Computed values

| crystal | symmetry | case | theory | remark | result |
|---|---|---|---|---|---|
| wurtzite AlN with 33.3% Ca and 16.7% V on the cation sublattice | - | stress-free, Al24Ca16V8N48 SQS supercell, one configuration, monodomain | PBEsol | the same calculation in r2SCAN+rVV10 missed its lab check | piezoelectric strain coefficient d33 11.9 pm/V; piezoelectric strain coefficient d31 -7.4 pm/V; piezoelectric strain coefficient d15 -11.7 pm/V; d33,f (clamped film, along c) 4.78 pm/V |
| Si(110) surface with its remaining dangling bonds terminated by H | - | reaction PH2C(CH3)3(g) → PHC(CH3)3* + H* (dissociative adsorption) at two bonded surface atoms (bare Si and bare Si), cell cross-section 1.25 nm² parallel to the surface | transition-state theory on r2SCAN+rVV10 | this method missed its lab check on barriers | log10[k(400 °C)/s⁻¹], starting from the adsorbed state 8.4; log10[k(600 °C)/s⁻¹], starting from the adsorbed state 9.5; log10[k(800 °C)/s⁻¹], starting from the adsorbed state 10.2; log10[k(1000 °C)/s⁻¹], starting from the adsorbed state 10.7 |
| wurtzite AlN with Zn on 6.25% of the cation sites and W on 2.08% of the cation sites | - | stress-free, one quasi-random Al44Zn3WN48 cell | HSE06 | - | piezoelectrically stiffened longitudinal sound velocity along the c axis 10.08 km/s |
| gaseous InMe(OSiH3) | - | name: methyl(siloxo)indium | ωB97M-V//ωB97X-D3(BJ) | - | energy change of the cation on relaxation from the neutral geometry -1.20 eV; E(anion//anion) − E(anion//neutral) -0.38 eV |
| V_Cu at the fcc Cu(110) surface | - | bulk-terminated surface | RPBE + transition-state theory with r2SCAN vibrations | the same calculation in r2SCAN missed its lab check on pure metals' adatoms | log10[Dd (cm²/s)] along [-110] at T = 300 °C -7.0; base-10 logarithm of the surface mass-transport coefficient δD in cm³ s⁻¹ in the [-110] direction at 100 °C -20.8; base-10 logarithm of the surface mass-transport coefficient δD in cm³ s⁻¹ in the [-110] direction at 300 °C -17.0; base-10 logarithm of the surface mass-transport coefficient δD in cm³ s⁻¹ in the [-110] direction at 400 °C -16.0 |
| molybdenum (Mo) | Im-3m, #229 | V substituting for Mo at the unstable stacking fault for 1/2[11-1] slip on (112) | PBEsol on r2SCAN geometries | not checked against measurements | ΔE_seg (site adjacent to the fault plane, nearest position, negative = segregation favored) 0.127 eV; E_seg at the most stable site near the fault, negative for binding 0.074 eV |
| Pt2Mo-type VNi2 | - | (100) single crystal, transport along [010], fully diffuse surface scattering (p = 0) | r2SCAN + a Boltzmann size-effect model | not checked against measurements; its bulk resistivity comes from a calculation that missed its lab check | thin-film resistivity at 295 K and 5 nm thickness 22.2 μΩ-cm; thin-film resistivity at 295 K and 10 nm thickness 17.9 μΩ-cm; thin-film resistivity at 295 K and 20 nm thickness 15.7 μΩ-cm |
| wurtzite-type AlN with lanthanum substituted on 16.7% of the cation sites | - | (0001)-oriented film at +1% biaxial strain, single Al40La8N48 special quasirandom structure | HSE06 on r2SCAN+rVV10 geometries | this method missed its lab check | theoretical electronic band gap (counting any defect levels) 3.60 eV |
| AlCp adsorbed on Al/Sc-terminated Al3Sc(111) | - | - | detailed balance with unit sticking on optB88-vdW//rev-vdW-DF2 | the same calculation in rev-vdW-DF2 missed its lab check on binding energies | base-10 logarithm of the desorption rate constant in s⁻¹ at 200 °C -1.0; base-10 logarithm of the desorption rate constant in s⁻¹ at 300 °C 1.9; base-10 logarithm of the desorption rate constant in s⁻¹ at 400 °C 3.9 |
| clean (110) facet of W | - | reaction Hf(OiPr)4 → Hf(OiPr)3* + OiPr* (Hf(OiPr)4 = tetraisopropoxohafnium) at a full inhibitor layer of acetylacetone (enol) (bound by Hacac → C5H7O2* + ½ H2; 2.7 per nm²), cell footprint 1.48 nm² | r2SCAN+rVV10 | not checked against measurements; an unconfirmed saddle | TS energy relative to separated reactants 1.96 eV; activation energy Ea referenced to the adsorbed state 2.88 eV; shift of the transition-state energy by the inhibitor, inhibited less uninhibited surface, each at its best site 5.44 eV |
| Cu5Sn2S7 | C2, #5 | structure optimized with r2SCAN, axes chosen so that a > c > b | PBEsol + Boltzmann transport with a constant mean free path | the same calculation in r2SCAN missed its lab check | ordinary Hall effect (OHE) coefficient averaged over orientations at 295 K (weak field, negative for electrons) 11.1 ×10⁻¹⁰ m³/C |
| formation of GeH4 and GeCl(OH)2(GeH3) from HCl and Ge(OH)2(GeH3)2 in aqueous solution | - | purely implicit solvation in pure water, undissociated molecules at 1 M | ωB97M-V/SMD//B3LYP-D4 | checked against only a few measurements | ΔrG(25 °C) -62.5 kJ mol⁻¹; electronic reaction energy ΔE -60.1 kJ mol⁻¹ |
| rutile tin dioxide | P42/mnm, #136 | Li_Sn defect, q = -3 | PBEsol | - | shortest Li–O distance around Li (×2) 2.09 Å; Li–O stretching force constant for the 2 nearest O neighbors 0.3 eV/Å²; distance from Li to each of its 3rd to 6th closest O neighbors 2.14 Å; k_stretch(Li–O) for the 3rd–6th nearest O -0.1 eV/Å² |
| ordered Hf0.5Zr0.5O2 | Pc, #7 | V_Hf defect, polar orthorhombic phase, Hf and Zr in alternate (001) planes, charge -3, spin 1/2, about C1 symmetry, nucleus: O with 1 Hf at 2.11 Å, 1 Zr at 2.14 Å and 1 O at 2.20 Å, with the most spin | HSE06 | this charge is never the stable one | isotropic part of the ¹⁷O hyperfine tensor -45.7 MHz; anisotropic ¹⁷O hyperfine coupling constant b (A∥ = a + 2b) -123 MHz; ¹⁷O quadrupole coupling constant -13.5 MHz; asymmetry parameter of the electric-field-gradient (EFG) tensor 0.29; N↑ − N↓ in the atom's Voronoi cell 0.810 electrons; atomic s spin population ρs (PAW sphere) 0.012 electrons |
| Ta(NMe2)5 adsorbed on Ru(0001), with a quarter layer of O in hcp hollows (2×2) | - | coverage 0.99 per nm², intact | rev-vdW-DF2 | - | shortest H-Ru bond length between adsorbate and surface 1.97 Å |
| amorphous In-Ga-Zn oxide (In:Ga:Zn = 4:1:1) | - | In atom (neighbours O at 2.06, 2.07, 2.12 and 2.22 Å; nearest metal Ga at 2.98 Å; 1.81 Å from the defect) with the most spin in its sphere at an O vacancy (charge +1; the missing O was bonded to 4 In; nearest metals In at 1.8 Å, In at 2.1 Å, In at 2.2 Å, In at 2.6 Å and In at 3.6 Å) | LAK on r2SCAN geometries | a learned potential made the glass; this form is never the stable one in HSE06 | s contribution to the local spin moment in the PAW sphere 0.066 electrons; np↑ − np↓ within the atomic PAW sphere 0.065 electrons; nd↑ − nd↓ in the atom's PAW sphere 0.008 electrons |
| bixbyite indium oxide | Ia-3, #206 | Br_O defect, lowest formation energy configuration for each q | HSE06 | not checked against measurements | relaxation volume in charge state +1 with the Fermi level at the valence band maximum 16.3 Å^3; trace of the relaxation volume tensor for q = +1, EF at the CBM 22.3 Å^3; lowest (most negative or least positive) strain derivative of the formation energy among defect orientations, (001) biaxial tension, charge state +1, Fermi level at the valence band maximum -208 meV/%; (dE_f/dε_∥)_max over orientations, (001) biaxial strain, tension positive, q = +1, EF = E_VBM -133 meV/%; minimum ∂E_form/∂ε over orientations, uniaxial tension along [110] with lateral relaxation, charge state +1, Fermi level at Ev -133 meV/%; upper limit over orientations of the formation energy vs. tensile strain slope, uniaxial stress along [110], charge +1, Fermi energy at the valence band edge 3 meV/% |
| reaction CoCp(CO)2* + H* → Co(CO)2* + CpH* on Al/Co-terminated CoAl(110) | - | - | RPBE//rev-vdW-DF2 | this method puts whole depositions too far uphill; the program warned about an electronic state | reaction energy relative to isolated adsorbed species, without coadsorbate interactions 0.22 eV |
| Co(CO)(NO)* dissociation into Co(NO)* and CO* on the Co/Si-terminated CoSi2(110) surface | - | - | optB88-vdW//rev-vdW-DF2 | the same calculation in rev-vdW-DF2 missed its lab check; the surface itself rearranges; the saddle is mainly another motion than the bond's breaking | activation barrier relative to the adsorbed reactant 0.15 eV |
| Hf(OEt)4 adsorbed on amorphous SiO2 with 4.1 OH per nm² | - | associative (non-dissociative) adsorption at 0.34 nm⁻² | r2SCAN+rVV10 | one small patch, and a learned potential made the glass; the surface is metastable, as it has a lower form; at best metastable, as a reacted form is lower in r2SCAN+rVV10 | adsorbate charge state from Bader charge analysis (net charge, electron gain negative) 0.09 e; shift in the local vacuum level above the surface upon adsorption -0.21 eV |
| gas-phase ligand exchange Ti(N(CH3)2)4 + AlCl3 → Ti(N(CH3)2)3Cl + Al(N(CH3)2)Cl2 | - | - | collision theory for hard spheres 5 Å across | not checked against measurements; no saddle was found, and the real rate may be far lower | upper limit to log₁₀ k at 100 °C (high-pressure limit, k in cm³ molecule⁻¹ s⁻¹) -9.6; upper limit to log₁₀ k at 200 °C (high-pressure limit, k in cm³ molecule⁻¹ s⁻¹) -9.6; upper limit to log₁₀ k at 300 °C (high-pressure limit, k in cm³ molecule⁻¹ s⁻¹) -9.5; upper limit to log₁₀ k at 400 °C (high-pressure limit, k in cm³ molecule⁻¹ s⁻¹) -9.5 |
| clean TiN(100) | - | (cyclopentadienyl)tris(dimethylamido)hafnium adsorbed, cell footprint 1.16 nm² | optB88-vdW//r2SCAN+rVV10 | not checked against measurements; crowded by its periodic images | molecular adsorption energy, E(surface + molecule) − E(surface) − E(molecule) -1.96 eV |
| Ge–Ge bond rupture on H₂O attack in aqueous medium (germanium represented by the cluster Ge(GeH3)(OH)2–GeH3) | - | 3 additional explicit water molecules, pure water, direct pathway without an adduct, not the lowest path found | r2SCAN-D4/SMD//B3LYP-D4 | this method missed its lab check; ωB97M-V's barriers for Ge and SiGe are far above those from measured etch rates | Gibbs energy of activation at 25 °C taken as the largest increase from the reactants or any preceding minimum 125.0 kJ mol⁻¹ |
| Al(C2H5)Cl adsorbed on the Al/Ir-terminated IrAl(110) surface | - | - | rev-vdW-DF2 | - | sum of net atomic Bader charges over the adsorbate 0.54 e; adsorbate-induced work function change, one adsorbate per 1.02 nm² -0.06 eV; highest harmonic vibrational frequency of the adsorbate 2966 cm-1 |
| Al substituting for Hf paired with an O vacancy at the 180° domain wall on (100) in polar orthorhombic (Pca2₁) Hf0.5Zr0.5O2 | - | tetragonal displacement pattern kept, polar layers unshifted, cations ordered on alternate (001) planes, +1 charge state, defect at (x, y, z) = (0, 0, 0) and (0.25, -0.25, 0.25) of the nonpolar parent cell, 3-fold O site, areal defect density 1/(51 Å²) on the wall, which moves with no O leaving its cation tetrahedron | LDA on r2SCAN+rVV10 geometries | not checked against measurements; depends on the cell's width | domain-wall motion barrier without the defect, for the same wall area 0.293 eV |
| amorphous SiBCN with 8% H (modelled as Si28B24N54C8H10) | - | one Ne atom, at one cell's bottleneck, in a ring of 8 Si, 3 B and 11 N atoms, centred 1.97 Å from the nearest atom of the undisturbed glass, closest contact Ne to H 2.06 Å | r2SCAN+rVV10 | the glass is a bond-switching model | hop length 5.3 Å; largest shift in position of a glass atom from before to after the hop 0.1 Å; Em of that single hop from its higher-energy site (coarser settings) 0.47 eV; single-hop migration barrier from the deeper site (coarser settings) 0.54 eV |
| the gas-phase dissociative ionization e⁻ + Hdmap → (CH3)2NCH2C(CH3)OH + H⁺ + 2 e⁻ | - | parent molecule: 1-dimethylamino-2-propanol | PBE0-D3(BJ)//ωB97X-D3(BJ) | - | 0 K thermochemical limit for the reaction 17.31 eV |
| amorphous Al2O3 with 7.2 OH/nm² | - | reaction O-H* + MoO2Cl2 → O-MoO2Cl* + HCl at a full inhibitor layer of trichloro(propyl)silane (bound by Si(nPr)Cl3 + H* → SiC3H7Cl2* + HCl; 2.7 per nm²), cell footprint 1.11 nm² | optB88-vdW//r2SCAN+rVV10 | not checked against measurements; from a constrained structure, not a true saddle; one patch of a glass that a learned potential made; the slab has a lower form | TS energy relative to separated reactants 0.26 eV; activation energy Ea referenced to the adsorbed state 1.13 eV |
| Si22C22O33H66 model of organosilicate glass (SiCOH) with a methyl-to-silicon ratio of 1 | - | reaction Si-CH3 + H2O → Si-OH + CH4 of one molecule with one Si-CH3 bond, minimum over the sampled bonds of this type | PBE0-D3(BJ) on r2SCAN+rVV10 geometries | the same calculation in r2SCAN+rVV10 missed its lab check on reaction energies; the glass is a bond-switching model | net reaction energy (zero at infinitely separated molecule and glass, byproduct evolved as free gas, exothermic negative) -1.28 eV |
| a-InGaZnO4 | - | Ga atom (bonded to 5 O at 1.82 to 2.28 Å), quenched structure 2, no defects | LAK on r2SCAN geometries | such values missed their lab check; a learned potential made the glass | ⁷¹Ga quadrupolar coupling constant C_Q 23.3 MHz |
| N vacancy close to the Si3N4/GaN interface for the two polar orientations of GaN | - | interface 2, GaN (000-1) (N face)/amorphous Si3N4, d = 5.3 Å into the Si3N4, site bonded to 3 Si atoms | TASK | one site in one model; shallow levels aren't counted; includes a wider rearrangement of the stack; the defect moves or rebonds away from this site | stable charge state q at EF = EV (GaN) 3 e; stable charge state at the CBM of GaN -1 e |
| bare Ir(111) facet | - | reaction Si2H6 → SiH3* + SiH3* (dissociative adsorption), cell cross-section 1.02 nm² parallel to the surface | rev-vdW-DF2//r2SCAN+rVV10 | not checked against measurements; other bonds change too | reaction energy ΔE, separated reactants → product -4.65 eV |